Simulation summary

* (100)-oriented Mo7 V5 surface in C2/m, monoclinic, 19.4 Å slab: r²SCAN N(E) within ~0.2 eV of EF 0.703 states/eV per atom
* Ga1 Sc3 Zn2 in P-3m1, trigonal: HSE12s N(E) within ~0.2 eV of EF 0.520 states/eV per atom
* (11-20)-oriented La2 Pd1 Pt3 Sn2 surface in P3m1, trigonal, 9.2 Å slab: r²SCAN N(E) within ~0.2 eV of EF 0.577 states/eV per atom
* (100)-oriented Ga1 Ni7 P2 surface in I4/mmm, tetragonal, 5.4 Å slab: WC N(E) within ~0.2 eV of EF 0.605 states/eV per atom
* NbSnSe4 in C2/m: LDA+SOC N(E) within ~0.2 eV of EF 0.449 states/eV per atom
* (010)-oriented Au3 Ge1 La1 surface in Cm, monoclinic, 13.0 Å slab: PBEsol N(E) within ~0.2 eV of EF 0.465 states/eV per atom
* NpIrSn in P-62m, (10-10) surface, 12.6 Å film: LDA N(E) within ~0.2 eV of EF 2.798 states/eV per atom, degree of spin polarisation around EF 81.65 %, highest spin moment of any atom 3.409 Bohr magnetons
* (110)-oriented Ge4 V1 W1 surface in C2/m, monoclinic, 9.1 Å slab: r²SCAN N(E) within ~0.2 eV of EF 0.550 states/eV per atom
* Rh7 V3 in C2/m, monoclinic: r2SCAN+rVV10 N(E) within ~0.2 eV of EF 0.747 states/eV per atom
* SrMgAl4 in P6/mmm, (10-10) surface, 4.0 Å film: HSE06 (remark: doubtful) N(E) within ~0.2 eV of EF 0.271 states/eV per atom
* (11-20)-oriented Au1 Si1 Y1 surface in P-6m2, hexagonal, 10.7 Å slab: r2SCAN+SOC N(E) within ~0.2 eV of EF 0.427 states/eV per atom
* Ni3 Rh1, (100)-oriented film, thickness ≈ 8 Å, indexed as {0001} in the underlying hexagonal cell, Co substituted for the outermost Ni: PBEsol N(E) within ~0.2 eV of EF 1.251 states/eV per atom, degree of spin polarisation around EF -57.89 %, highest spin moment of any atom 1.923 Bohr magnetons
* (100)-oriented Nb1 O4 Ru1 surface in P-421m, tetragonal, 7.2 Å slab: PBEsol N(E) within ~0.2 eV of EF 0.541 states/eV per atom
* (110)-oriented Au1 Cu1 Ga2 La1 surface in P4/nmm, tetragonal, 8.7 Å slab: r²SCAN (remark: doubtful) N(E) within ~0.2 eV of EF 0.464 states/eV per atom
* B1 Pd6 Zn2, (111)-oriented film, film thickness ~9 Å, plane indexed on the ordered lattice, Rh replacing the outermost Pd atoms: vdW-DF-cx N(E) within ~0.2 eV of EF 0.994 states/eV per atom
* NbPdSi in Pnma, (010) surface, 9.4 Å film: HSE12s N(E) within ~0.2 eV of EF 0.565 states/eV per atom
* (110)-oriented Ir1 Mg1 Sc2 surface in P4/mmm, tetragonal, 8.8 Å slab: HSE06 N(E) within ~0.2 eV of EF 0.585 states/eV per atom
* Bi1 Se2 Ti1 in P-6m2, hexagonal: BEEF-vdW N(E) within ~0.2 eV of EF 0.405 states/eV per atom, average band velocity magnitude at EF 5.541 10⁵ m/s, highest spin moment of any atom 0.634 Bohr magnetons
* (10-10)-oriented Co2 Ir2 Ru1 surface in P-3m1, trigonal, 9.2 Å slab: LDA N(E) within ~0.2 eV of EF 1.263 states/eV per atom, degree of spin polarisation around EF -18.33 %, highest spin moment of any atom 1.843 Bohr magnetons
* Si1 Te1 V1 in P4/nmm, tetragonal, two-dimensional (2D) nanosheet, 3 layers thick: rVV10 N(E) within ~0.2 eV of EF 0.682 states/eV per atom
* Cu8 Sb1, (110)-oriented film, t ≈ 11 Å, outermost Cu atoms replaced with Au: MS1 (remark: doubtful) N(E) within ~0.2 eV of EF 0.322 states/eV per atom
* MgYNi2Ga2 in P-3m1: PBEsol N(E) within ~0.2 eV of EF 0.608 states/eV per atom
* Zr8CN2 in C2/m, (010) surface, 11.5 Å film: r2SCAN+D3(BJ) N(E) within ~0.2 eV of EF 0.778 states/eV per atom
* (110)-oriented Hf1 N4 Ti1 Zr2 surface in P4mm, tetragonal, 11.2 Å slab: HSE06 N(E) within ~0.2 eV of EF 0.315 states/eV per atom